First-principles data

With GGA-PBE, we obtain for a sheet of InGe2SbS5 (+1.2% biaxial strain in its plane) (remark: doubtful) a CBM depth below vacuum of 4.84 eV.
Calculations on beta-GeBr4 (external pressure of 3 GPa) with DFT-LDA yield a calculated band gap of 2.61 eV.